loss of one Cl atom from adsorbed MoO2Cl2 to the Mo(110) surface, leaving MoO2Cl* and Cl*, at a NH precoverage of 7.1 per nm², slab cell with a surface area of 1.12 nm² / optB88-vdW//rev-vdW-DF2 (remark: the same calculation in rev-vdW-DF2 missed its lab check on clean surfaces' barriers; the layer has a lower arrangement that the search missed; the layer rearranges into a higher form than its reference, and a lower one may exist; the search may have missed a lower arrangement of the layer) / apparent activation barrier, referenced to the gas-phase reactant: -4.07 eV / difference in gas-referenced transition-state energy between the covered and clean surfaces (covered − clean): 0.40 eV